DFT results

ordered Sn$_{0.25}$Si$_{0.625}$Ge$_{0.125}$ (P3m1) by DFT (PBEsol) (remark: doubtful: it includes the strain energy of another functional's geometry) => energy of mixing from SnGe3 and SnSi3 in the P3m1 structure 10.80 meV/atom
Sn$_3$Si$_8$Ge (P31m) by r2SCAN meta-GGA => energy of mixing from SnGe3 and SnSi3 in the P3m1 structure 4.841 meV/atom